First-principles data

Compound	Case	Functional	Remark	Result
clean GaN(10-10) surface under −3.0% in-plane strain	neutral O atom on N's site, surface supercell of 1.24 nm²	RPBE//r2SCAN+rVV10	r2SCAN+rVV10 missed its lab check; includes a rearrangement of the surface; the reference has a trapped carrier, so it depends on that one's depth	6th-to-2nd-layer segregation energy, negative when segregation is favoured -0.49 eV
clean GaN(0001)-(2×2) surface with Ga adatoms	neutral P atom on N's site, surface supercell of 1.05 nm²	rev-vdW-DF2//r2SCAN+rVV10	r2SCAN+rVV10 missed its lab check	6th-to-2nd-layer segregation energy, negative when segregation is favoured -1.19 eV
hydrogen-covered (0001) surface of 4H-SiC	neutral O atom on C's site, simulation cell of area 0.98 nm²	r2SCAN+rVV10	this method missed its lab check; includes a rearrangement of the surface	segregation energy from the sixth atomic layer to the second atomic layer (negative if favourable) -0.82 eV; segregation energy from the sixth atomic layer to the fourth atomic layer (negative if favourable) -0.14 eV
clean AlN(000-1)-2×2 with Al adatoms	neutral Ga atom on Al's site, 1.00 nm² cell	ωB97M-V//r2SCAN+rVV10	r2SCAN+rVV10 missed its lab check	6th-to-2nd-layer segregation energy, negative when segregation is favoured -0.11 eV; segregation energy to the 4th atomic layer from the 6th (negative = energetically favored) 0.00 eV
H-terminated GaN(000-1)	neutral In atom on Ga's site, H on 3 of every 4 surface atoms, 1.05 nm² slab cell	r2SCAN+rVV10	this method missed its lab check	6th-to-2nd-layer segregation energy, negative when segregation is favoured -0.06 eV; segregation energy to the 4th atomic layer from the 6th (negative = energetically favored) -0.08 eV
H-covered 4H-SiC(0001)	neutral S atom on C's site, 0.98 nm² cell	r2SCAN+rVV10	this method missed its lab check	6th-to-2nd-layer segregation energy, negative when segregation is favoured -0.67 eV; segregation energy to the 4th atomic layer from the 6th (negative = energetically favored) -0.20 eV
clean GaN(0001)-2×2 with Ga adatoms	neutral C atom on N's site, 1.05 nm² cell	RPBE//r2SCAN+rVV10	r2SCAN+rVV10 missed its lab check; the polar slab has an unscreened field	6th-to-2nd-layer segregation energy, negative when segregation is favoured -0.64 eV; segregation energy to the 4th atomic layer from the 6th (negative = energetically favored) -0.29 eV
hydrogen-covered 4H-SiC(000-1)	neutral B atom on Si's site, surface supercell of 0.98 nm²	rev-vdW-DF2//r2SCAN+rVV10	r2SCAN+rVV10 missed its lab check	6th-to-2nd-layer segregation energy, negative when segregation is favoured -0.35 eV; segregation energy to the 4th atomic layer from the 6th (negative = energetically favored) -0.01 eV